Simulation summary

With PBEsol, we obtain for the band of the wag of BH2 bonded to two Ge (one mode per cell) at the reacting site after the step B2H6(g) → BH3* + BH3(g) (at two bonded surface atoms (bare Ge and bare Ge)) on otherwise H-covered Ge(110) (1.4 nm² cell) (remark: the product may have lower forms) a harmonic wavenumber of 661 1/cm. With r2SCAN, we obtain for the 22 O atoms (those within 4 Å of the defect) at an O vacancy with one H 3.9 Å away (charge -1; as H on metal; the missing O was bonded to 1 In, 2 Ga and 1 Zn; the metals nearest to the vacant site are Ga at 1.8 Å, In at 2.0 Å, In at 2.2 Å, Zn at 2.5 Å and In at 3.2 Å) in a-In–Ga–Zn–O with cation ratio In:Ga:Zn = 1:2:1 (remark: not checked against measurements; a learned potential made the glass; the structure isn't a minimum in HSE06; metals trap two of the electrons, and in HSE06 such forms are almost never as stable as charge +1; without the cell's charged background, about 0.2 eV higher per unit of positive charge) a mean initial-state ΔEB(O 1s) relative to the same atoms with no defect of -0.16 eV. Calculations on an In atom (bonded to 5 O at 2.07 to 2.30 Å) in amorphous In-Zn oxide (In:Zn = 2:1) (defect-free, quenched sample 4) with HSE06 on r2SCAN geometries (remark: such values missed their lab check, which had only other elements; a learned potential made the glass) yield a C_Q(¹¹⁵In) of 105 MHz. With r2SCAN, we obtain for O interstitial near the amorphous HfO2/amorphous In3GaZn2O8 interface (0.5 Å from interface 2 inside amorphous In3GaZn2O8, coordinated by 1 Hf + 1 O + 2 Zn in the 0 charge state and by 2 Hf + 1 Zn in the -2 state) (remark: one site in one model; shallow levels aren't counted; includes a wider rearrangement of the stack; the defect moves or rebonds away from this site) a stable charge state at the a-In3GaZn2O8 VBM of 0.00 e and a thermodynamically stable charge state for EF at the a-In3GaZn2O8 CBM of -2 e. With r2SCAN, we obtain for the (v_{P} + Be_{In}) complex in zinc blende InP (space group F-43m) (lowest formation energy configuration for each q) a (0/2+) defect level above the top of the valence band of 0.21 eV, a pressure coefficient of the energy separation from the VBM up to the (+2/0) level of -104 meV/GPa and a pressure coefficient of the (+2/0) transition level relative to the conduction band, as depth below the CBM of 189 meV/GPa. Calculations on In substituting for Cu at the (211) twin boundary in θ-CuAl2 (one solute atom per 0.74 nm²) with RPBE (remark: not checked against measurements; a lower, rearranged form isn't counted) yield a Rice-Wang change in work of separation per solute atom, solute at its most stable site on either fracture surface (negative if embrittling) of -1.66 eV. With r2SCAN, we obtain for an In atom (bonded to 6 O; to 7 O without the defect; 3.69 Å from the defect) at interstitial H (charge -1; as a hydroxyl; nearest metals Zn at 2.6 Å, In at 2.8 Å, Ga at 2.8 Å, In at 2.8 Å and Zn at 2.9 Å) in amorphous In-Ga-Zn oxide (In:Ga:Zn = 3:1:2) (remark: such values missed their lab check, which had only other elements; a learned potential made the glass; it may ionize in a larger cell; metals trap two of the electrons, and in HSE06 such forms are almost never as stable as charge +1) a C_Q(¹¹⁵In) of -139 MHz and a η (EFG) of 0.84. Calculations on the (Ti_{Ga} + Li_{Ga}) complex in beta-Ga2O3 (space group C2/m) (charge 0, spin 1/2, on the Ga site with 4 O at a mean 1.84 Å and the Ga site with 6 O at a mean 2.00 Å, about C1 symmetry, nucleus: O with 3 Ga at 1.85 to 2.00 Å, 2.51 Å from the atom with the most spin) with r2SCAN on HSE06 geometries yield an e²qQ/h for ¹⁷O of 2.74 MHz and a N↑ − N↓ in the atom's Voronoi cell of 0.161 electrons. Calculations on the point defect Pb_{In} in w-InN (Δμ_Pb = 0 eV, Δμ_In = 0 eV, relative to the elemental phases) with r2SCAN with HSE06 band edges (remark: an unsure finite-size correction; not checked against measurements) yield a charge-state +1 formation energy (EF at the VB maximum) of 0.35 eV and a formation energy for EF in the middle of the band gap of 0.69 eV. With HSE06 on r2SCAN geometries, we obtain for a Ga atom (bonded to 5 O; 3.04 Å from the defect) at interstitial H (charge +1; as a hydroxyl; nearest metals Ga at 2.4 Å, Ga at 2.5 Å, Ga at 2.6 Å, Ga at 3.0 Å and Ga at 3.4 Å) in amorphous In-Ga oxide (In:Ga = 1:5) (remark: such values missed their lab check; a learned potential made the glass) a ⁷¹Ga quadrupolar coupling constant C_Q of 16.2 MHz. Calculations on Y on Si's site in 3C-SiC (space group F-43m) (charge +1, 2 unpaired electrons, no free-carrier scattering, 1e20 defects/cm³) with HSE06 (partly with r2SCAN force constants) + T-matrix and Boltzmann transport (remark: the same calculation in r2SCAN missed its lab check on dopants that give free carriers; the defect's scattering is probably a little low; leaves out scattering by the defect's spin or reorientation; may not be converged in the phonon mesh; from a small supercell, whose images affect the defect strongly) yield a reduction in lattice thermal conductivity at 300 K of 68 % and a 1/κ_defective − 1/κ_pristine at 300 K of 4.0 m K/kW. Calculations on a single Pt adatom on Ru(0001) under 3% of biaxial compression with RPBE (remark: the same calculation in r2SCAN+rVV10 missed its lab check on metal adatoms) yield an adatom binding energy relative to the free atom (negative = bound) of -4.531 eV. Calculations on the elementary step SiFI2* → SiI2* + F* on the Si-terminated (210) surface of HfSi (cell with b < c < a) with r2SCAN+rVV10//rev-vdW-DF2 (remark: not checked against measurements) yield a ΔE_rxn (species adsorbed separately) of -0.14 eV. With harmonic transition-state theory on rev-vdW-DF2, we obtain for adsorbed Co(CO)3(NO) splitting into adsorbed Co(CO)2(NO) and adsorbed CO on the Si-terminated (111) facet of CoSi2, precovered with 2.7 N(CH3)2 nm⁻² (surface cell area 1.12 nm²) (remark: this method missed its lab check on clean surfaces' barriers; any barrier to entering the layer is left out; DFT didn't follow the whole path; may be too fast, as any rise to the separated fragments isn't counted) a log10 of the unblocked reaction probability per gas-surface encounter at 300 °C (no blocking by the layer) of -5.6. With PBEsol, we obtain for polar orthorhombic (Pca21) Hf0.5Zr0.5O2 with Ag on 6.25% of the cation sites and compensating vacancies on 4.69% of the O sites (fully relaxed, one Hf15Zr15Ag2O61 special quasirandom structure (SQS), single-domain, x_1 along the long axis and x_3 along P, with P referenced to fluorite) (remark: not checked against measurements) an elastic stiffness constant C44 of 60 GPa, an elastic stiffness constant C55 of 63 GPa and an elastic stiffness constant C66 of 84 GPa. Calculations on gaseous AlMe (name: methylaluminium) with binary-encounter-Bethe (BEB) theory on G0W0 levels//ωB97X-D3(BJ) (remark: not checked against measurements) yield a total EI cross section (8 eV) of 0.0311 Å², a total EI cross section (10 eV) of 0.744 Å², a total EI cross section (12 eV) of 1.38 Å², a total EI cross section (15 eV) of 2.54 Å², a total EI cross section (20 eV) of 4.37 Å² and a total EI cross section (30 eV) of 6.39 Å². Calculations on a W atom (in F4W; bonded to 4 F, and to 2 O of the surface) of the adsorbed product of the step WF5* → WF4* + F* (earlier: WF6 dissociates at its bond to F) on bare (-111) surface of monoclinic HfO2 (adsorbed at a surface density of 0.76 × 10¹⁴ per cm²) with r2SCAN on r2SCAN+rVV10 geometries (remark: the product may have lower forms) yield a ground-state Bader charge of W of 3.14 e. Calculations on the point defect Ru_{Ti} in antiferrodistortive TiSrO3 (charge 0, spin 1, about C1 symmetry, nucleus: O with 1 Ti at 1.94 Å, 1 Ru at 1.99 Å and 4 Sr at 2.72 to 2.78 Å, 1.99 Å from the atom with the most spin) with r2SCAN on HSE06 geometries (remark: some of the distortion may be the host's own) yield an e²qQ/h for ¹⁷O of -4.05 MHz and a N↑ − N↓ in the atom's Voronoi cell of 0.051 electrons. With HSE06 on r2SCAN geometries, we obtain for an In atom (neighbours O at 2.08, 2.13, 2.16 and 2.20 Å; H at 1.99 Å; nearest metal Ga at 3.04 Å; 1.99 Å from the defect) at an O vacancy holding one H (charge +1; as H on metal; the missing O was bonded to 4 In; nearest metals In at 2.1 Å, In at 2.1 Å, In at 2.4 Å, In at 2.5 Å and Ga at 3.4 Å) in amorphous InGaO_x (In/Ga = 2/1) (remark: such values missed their lab check, which had only other elements; a learned potential made the glass) a C_Q(¹¹⁵In) of -271 MHz and a η (EFG) of 0.18. With HISS, we obtain for near-interface oxygen vacancy in a-La2O3/a-SiO2 (4.9 Å deep in the a-La2O3 layer measured from interface 1, bonded to 4 La) (remark: one site in one model; the glass itself may hold the carrier; includes a wider rearrangement of the stack; not converged with the cell's size; the same calculation in HSE06 missed its lab check) a thermodynamic charge-state transition energy (+1/0) measured from the valence band top of amorphous La2O3 of 4.44 eV. With r2SCAN, we obtain for the point defect Pt_{i} in hexagonal GeO2 a distance between Pt and its nearest neighbor O in the +3 charge state of 1.98 Å, a distance between Pt and its nearest neighbor O in the +2 charge state of 2.03 Å, a distance between Pt and its nearest neighbor O in the +1 charge state of 2.04 Å and a distance between Pt and its nearest neighbor O in the 0 charge state of 2.03 Å. Calculations on Be impurity in NbN (space group P-6m2) (rich limits from the elemental reference phases or the onset of spontaneous vacancy formation, neglecting secondary compound phases) with PBEsol on r2SCAN geometries (remark: not checked against measurements) yield an equilibrium interstitial diffusion activation energy Q in the Nb-rich limit, measured from its lowest-energy site of 4.85 eV and an equilibrium interstitial diffusion activation energy Q in the N-rich limit, measured from its lowest-energy site of 6.24 eV. With LAK on r2SCAN geometries, we obtain for rutile GeO2 (P42/mnm) doped with Ta on 4.17% of the Ge sites (1.5×10²¹ cm⁻³) (periodic dopants in the neutral charge state, lattice vectors of the r2SCAN-relaxed undoped host, spin-orbit effects omitted) (remark: not checked against measurements) a conduction-band velocity normalised to the undoped value, after correction for supercell folding, at the energy to which one electron per dopant would fill the band of 0.94, a spectral weight of the unfolded conduction band at the level corresponding to one electron per dopant of 95 %, a proportion of conduction-band wavefunction weight on Ta sites at EF assuming one electron per dopant of 0.7 % and a CB weight on replaced host atom (undoped, at EF for n = N_dopant) of 2.4 %. With DD-r2SCAN, we obtain for Si on Hf's site in HfZrO4 (space group Pc) (net spin 0 μB at charge 0 and 1 μB at charge -1, in a metastable form at charge -1) (remark: it has rearranged away from the named sites; such values missed their lab check) a Franck–Condon relaxation energy in charge state 0 after a vertical transition from charge state -1 of 1.11 eV, a Huang–Rhys factor for lattice relaxation after the charge-state change -1 → 0, evaluated in charge state 0 of 24, an effective vibrational energy ħΩ of the charge 0 state along the 0/-1 configuration coordinate of 39 meV and an effective vibrational energy ħΩ of the charge -1 state along the 0/-1 configuration coordinate of 37 meV. With PBEsol, we obtain for the band of the Si-O stretch of O bonded to Hf and Si (mixed with the Hf-O stretch of O bonded to Hf and Si; one mode per cell) at the reacting site before the step O-HfBr3* + H2O → O-HfBr2(OH)* + HBr (earlier: HfBr4 binds at O-H and loses Br as HBr) on α-cristobalite SiO2(101) with 4.9 single silanols per nm² (1.6 nm² cell) (remark: not checked against measurements; rough, from few k-points) an IR intensity per cell summed over both in-plane directions of 240 km/mol. Calculations on the point defect Gd_{Al} in Al7GaN8 (space group Cm) (chemically ordered alloy, 2a site, 4 N neighbors, mean bond length 1.90 Å) with HSE06 yield a spectral width of the emission at T = 300 K (e⁻ capture, initial q = +1) of 0.56 eV. Calculations on La on Ru's site in a stack of amorphous Al2O3 between Ru(0001) electrodes (in the electrode's outer plane at interface 1, at a site bonded to 1 O + 9 Ru, 10.5×10¹³ per cm²) with LAK (remark: one site in one model) yield a QTAIM atomic charge of La of 1.47 e. With rev-vdW-DF2, we obtain for the reaction Nb(CH3)3Cl2* → Nb(CH3)2Cl2* + CH3* on Si-terminated NbSi2(10-12) precovered with 3.3 N(CH3)2 per nm² (1.53 nm² cell) (remark: the layer rearranges into a higher form than its reference, and a lower one may exist; the search may have missed a lower arrangement of the layer) a stretched Nb-C bond length in the TS geometry (bond breaking) of 3.15 Å, an imaginary frequency of the transition state (magnitude, rigid slab) of 134 1/cm, a q_Bader(ads) at the TS of -1.39 e and a zero-point energy correction to the forward activation energy of -0.02 eV. With r2SCAN+rVV10//rev-vdW-DF2, we obtain for the reaction Al(CH3)2Cl* → Al(CH3)2* + Cl* on Al/Ni-terminated NiAl(110) precovered with 1.2 iPr-amd per nm² (1.64 nm² cell, iPr-amd: N,N'-diisopropylacetamidinate) (remark: the same calculation in rev-vdW-DF2 missed its lab check on clean surfaces' barriers; the clean surface's cell may differ in width) a difference in gas-referenced transition-state energy between the covered and clean surfaces (covered − clean) of 0.33 eV. With HSE06 ΔSCF on r2SCAN geometries, we obtain for the (S_{N} + Cd_{Ga}) complex in wurtzite GaN (charge 0, atom: Cd with 3 N at 2.14 to 2.15 Å and 1 S at 2.42 Å, part of the defect) (remark: such values missed their lab check, which had only other elements) a ΔEB(Cd 3d) relative to Cd_Ga (q = -1) of 0.76 eV. Calculations on the (N_{O} + N_{O}) complex in ZnGaInO4 (space group P2/m) (Ga and Zn ordered in rows, charge +1, spin 1/2, on the O site with 2 Ga and 2 Zn at a mean 1.99 Å and the O site with 2 Ga and 2 Zn at a mean 1.99 Å, about C2h symmetry, nucleus: Ga with 5 O at 1.88 to 2.16 Å, 3.55 Å from the atom with the most spin, mean of 4 alike) with DD-PBE0 on HSE06 geometries (remark: the sign means little, as η is near 1) yield a nuclear quadrupole coupling constant (NQCC) of gallium-69 of -8.60 MHz. With ωB97M-V/C-PCM//B3LYP-D4 with no outer waters and a literature proton hydration energy, we obtain for the aqueous deprotonation with ligand loss [Sn(C2HO4)(H2O)3]⁺ → [Sn(C2O4)(H2O)2] + H2O + H⁺ (ligand, in any protonation state: oxalate) (remark: the same calculation in ωB97M-V/SMD missed its lab check) an acid dissociation exponent at 25 °C of -6.8.